Calculated properties

OH-terminated amorphous Al₂O₃ (7.2 OH nm⁻²), MoCl5 adsorbed on a full inhibitor layer of phenol (bound by phenol + OH* → C6H5O* + H2O; 3.6 per nm²), cell footprint 1.11 nm² by transition-state theory on rev-vdW-DF2//r2SCAN+rVV10 (remark: not checked against measurements; one patch of a glass that a learned potential made; the slab has a lower form; with estimated vibrations) → Arrhenius activation energy of molecular desorption (400 °C) 0.48 eV, log10 of the rate constant of molecular desorption in s⁻¹ (250 °C) 11.9, log10 of the rate constant of molecular desorption in s⁻¹ (400 °C) 13.0
bare TiN(100), MoO2Cl2 adsorbed on a full inhibitor layer of hexanethiol (bound by HexSH → C6H13S* + ½ H2; 5.6 per nm²), less one molecule per cell,, 1.78 nm² cell by transition-state theory on optB88-vdW//r2SCAN+rVV10 (remark: not checked against measurements; with estimated vibrations) → Arrhenius activation energy of molecular desorption (400 °C) 2.90 eV, log10 of the rate constant of molecular desorption in s⁻¹ (250 °C) -8.8, log10 of the rate constant of molecular desorption in s⁻¹ (400 °C) -2.6, log10 of the rate constant of molecular desorption in s⁻¹ (550 °C) 1.4
a-Si₃N₄ with 4.3 NH₂/nm² and 4.3 NH/nm², (cyclopentadienyl)tris(dimethylamido)hafnium adsorbed on a full inhibitor layer of acetic acid (bound by AcOH + NH2* → C2H3O2* + NH3; 4.3 per nm²), cell footprint 1.16 nm² by transition-state theory on rev-vdW-DF2//r2SCAN+rVV10 (remark: not checked against measurements; one patch of a glass that a learned potential made; the slab has a lower form; with estimated vibrations) → Arrhenius activation energy of molecular desorption (250 °C) 0.65 eV, log10 of the rate constant of molecular desorption in s⁻¹ (150 °C) 11.3, log10 of the rate constant of molecular desorption in s⁻¹ (250 °C) 12.8
OH-terminated amorphous HfO₂ (6.7 OH nm⁻²), H2O adsorbed on a full inhibitor layer of butylphosphonic acid (bound by BuPO3H2 + OH* → PC4H10O3* + H2O; 3.3 per nm²), cell footprint 1.19 nm² by transition-state theory on ωB97M-V//r2SCAN+rVV10 (remark: r2SCAN+rVV10 missed its lab check on layers' densities and losses; includes a rearrangement of the surface; one patch of a glass that a learned potential made) → Arrhenius activation energy of molecular desorption (250 °C) 0.74 eV, log10 of the rate constant of molecular desorption in s⁻¹ (150 °C) 8.3, log10 of the rate constant of molecular desorption in s⁻¹ (250 °C) 10.0, log10 of the rate constant of molecular desorption in s⁻¹ (350 °C) 11.1, log10 of the rate constant of molecular desorption in s⁻¹ (450 °C) 11.9
clean W(110), WCl5 adsorbed on a full inhibitor layer of acetic acid (bound by AcOH → C2H3O2* + ½ H2; 7.4 per nm²), less one molecule per cell,, cell footprint 1.48 nm² by transition-state theory on rev-vdW-DF2//r2SCAN+rVV10 (remark: not checked against measurements; each molecule is taken to wait as the bound ion; the adsorbed precursor is ionized, so this holds only at about one per cell; with estimated vibrations) → Arrhenius activation energy of molecular desorption (400 °C) 1.10 eV, log10 of the rate constant of molecular desorption in s⁻¹ (250 °C) 6.3, log10 of the rate constant of molecular desorption in s⁻¹ (400 °C) 8.7, log10 of the rate constant of molecular desorption in s⁻¹ (550 °C) 10.2
OH-terminated amorphous Ta₂O₅ (4.7 OH nm⁻²), tricarbonyl(trimethylenemethane)ruthenium adsorbed on a full inhibitor layer of aniline (bound by aniline + OH* → C6H6N* + H2O; 3.9 per nm²), less one molecule per cell,, cell footprint 1.27 nm² by transition-state theory on ωB97M-V//r2SCAN+rVV10 (remark: not checked against measurements; one patch of a glass that a learned potential made; the slab has a lower form; with estimated vibrations) → Arrhenius activation energy of molecular desorption (250 °C) 0.61 eV, log10 of the rate constant of molecular desorption in s⁻¹ (150 °C) 10.3, log10 of the rate constant of molecular desorption in s⁻¹ (250 °C) 11.7, log10 of the rate constant of molecular desorption in s⁻¹ (350 °C) 12.6
amorphous SiO₂ with a methylated surface, used as a model of SiOCH, having 2.8 Si-CH₃ and 1.4 OH per square nanometer, H2O adsorbed on a full inhibitor layer of butylphosphonic acid (bound by BuPO3H2 + OH* → PC4H10O3* + H2O; 0.7 per nm²), cell footprint 1.45 nm² by transition-state theory on rev-vdW-DF2//r2SCAN+rVV10 (remark: r2SCAN+rVV10 missed its lab check on layers' densities and losses; one patch of a glass that a learned potential made; the slab may have a lower form) → Arrhenius activation energy of molecular desorption (250 °C) 0.44 eV, log10 of the rate constant of molecular desorption in s⁻¹ (150 °C) 10.6, log10 of the rate constant of molecular desorption in s⁻¹ (250 °C) 11.6, log10 of the rate constant of molecular desorption in s⁻¹ (350 °C) 12.3, log10 of the rate constant of molecular desorption in s⁻¹ (450 °C) 12.7
clean Ru(0001), RuO4 adsorbed on a full inhibitor layer of C6H6 (bound by C6H6 → C6H6*; 2.5 per nm²), less one molecule per cell,, cell footprint 1.57 nm² by transition-state theory on r2SCAN+rVV10 (remark: not checked against measurements; with estimated vibrations) → Arrhenius activation energy of molecular desorption (250 °C) 4.80 eV, log10 of the prefactor of molecular desorption in s⁻¹ (250 °C) 17.7, log10 of the rate constant of molecular desorption in s⁻¹ (150 °C) -39.5, log10 of the rate constant of molecular desorption in s⁻¹ (250 °C) -28.6, log10 of the rate constant of molecular desorption in s⁻¹ (350 °C) -21.1
bare Co(0001), bis(dimethylamino)dimethylsilane adsorbed, 0.84 nm² cell by transition-state theory on r2SCAN+rVV10 (remark: crowded by its periodic images) → Arrhenius activation energy of molecular desorption (250 °C) 1.34 eV, log10 of the prefactor of molecular desorption in s⁻¹ (250 °C) 20.3, log10 of the rate constant of molecular desorption in s⁻¹ (150 °C) 4.3, log10 of the rate constant of molecular desorption in s⁻¹ (250 °C) 7.3, log10 of the rate constant of molecular desorption in s⁻¹ (350 °C) 9.4, log10 of the rate constant of molecular desorption in s⁻¹ (450 °C) 10.9
OH-terminated amorphous TiO₂ (4.1 OH nm⁻²), tetrakis(dimethylamido)hafnium adsorbed on a full inhibitor layer of butanethiol (bound by BuSH + OH* → C4H9S* + H2O; 2.7 per nm²), cell footprint 1.46 nm² by transition-state theory on rev-vdW-DF2//r2SCAN+rVV10 (remark: not checked against measurements; one patch of a glass that a learned potential made; with estimated vibrations) → Arrhenius activation energy of molecular desorption (250 °C) 1.51 eV, log10 of the rate constant of molecular desorption in s⁻¹ (150 °C) 4.9, log10 of the rate constant of molecular desorption in s⁻¹ (250 °C) 8.4, log10 of the rate constant of molecular desorption in s⁻¹ (350 °C) 10.7
clean Cu(100), HfCl4 adsorbed, cell footprint 1.01 nm² by transition-state theory on optB88-vdW//r2SCAN+rVV10 (remark: not checked against measurements) → Arrhenius activation energy of molecular desorption (250 °C) 1.05 eV, log10 of the rate constant of molecular desorption in s⁻¹ (150 °C) 4.5, log10 of the rate constant of molecular desorption in s⁻¹ (250 °C) 6.9, log10 of the rate constant of molecular desorption in s⁻¹ (350 °C) 8.5, log10 of the rate constant of molecular desorption in s⁻¹ (450 °C) 9.6
bare Mo(110), Mo(CO)6 adsorbed on a full inhibitor layer of C6H6 (bound by C6H6 → C6H5* + ½ H2; 2.6 per nm²), 1.54 nm² cell by transition-state theory on r2SCAN+rVV10 (remark: not checked against measurements; it binds more strongly between the inhibitors; with estimated vibrations) → Arrhenius activation energy of molecular desorption (250 °C) 0.45 eV, log10 of the prefactor of molecular desorption in s⁻¹ (250 °C) 16.4, log10 of the rate constant of molecular desorption in s⁻¹ (150 °C) 11.0, log10 of the rate constant of molecular desorption in s⁻¹ (250 °C) 12.1, log10 of the rate constant of molecular desorption in s⁻¹ (350 °C) 12.7